With DFT-r2SCAN, we obtain for CaCuSF (P4/nmm, #129) a V/N of 15 A^3/atom.
With DFT-r2SCAN, we obtain for hafnium titanium oxide (Hf2TiO6) (C2/m, #12) a V/N of 13 A^3/atom.
With r2SCAN+rVV10, we obtain for the (10-2) face of bismuth gold selenide (BiAuSe2) (P2/m, #10) (remark: perhaps lowered by a distortion) a surface energy of 0.3 J m⁻².
Calculations on W23Sn3Bi3 (Pma2) with r2SCAN+rVV10 yield a degree of elongation of the equilibrium particle shape of 1, a flatness of the equilibrium crystal shape of 8.84, an area fraction of the dominant facet family in the Wulff shape of 82 %, a mean surface energy of the equilibrium morphology of 0.73 J m⁻² and a sphericity of the equilibrium crystal shape of 0.47.
Calculations on Pb3CdRu4O14 (R-3m) with r2SCAN+U yield a V/N of 12 A^3/atom.
With DFT-HSE06, we obtain for Co2Te3O12 (Cmm2) a theoretical bandgap energy of 1.7 eV.
With DFT-r2SCAN, we obtain for yttrium iridium germanide (Y3IrGe2) (Cmcm, #63) (element: Ir) a γ (most stable face and termination) of 0.82 J m⁻², a work function of the most stable termination of the lowest-energy surface of 2.88 eV and an Ir fraction of the lowest-energy surface in top view of 19 %.
Calculations on the (001) face of barium rhodium oxide (Ba2RhO4) (I4/mmm, #139) with DFT-r2SCAN yield a workfunction of 2.6 eV.
With DFT-r2SCAN, we obtain for the (110) face of copper vanadium selenide (Cu3VSe4) (Pmn21, #31) a surface energy of 0.3 J m⁻².
Calculations on LuNiAg intermetallic (Cmcm, #63) with DFT-r2SCAN yield a calculated density of 10.52 g/cm3, an energy relative to competing phases of 24 meV atom⁻¹, a cohesive energy of 4.31 eV per atom and an electronic density of states at the Fermi level N(EF) of 0.62 per eV per atom.
With r2SCAN+rVV10, we obtain for cesium nickel tin telluride (CsNi25Sn5Te10) (P4/m, #83) a mean surface energy of the equilibrium morphology of 0.33 J m⁻², an area fraction of the dominant facet family in the Wulff shape of 79 %, a flatness of the equilibrium crystal shape of 6.79, a degree of elongation of the equilibrium particle shape of 1 and a formation energy E_f of 5 nm NPs of -0.132 eV per atom.
With r2SCAN+rVV10, we obtain for Cs2PbC14Bi6 (Pm, #6) a V/N of 23 A^3/atom.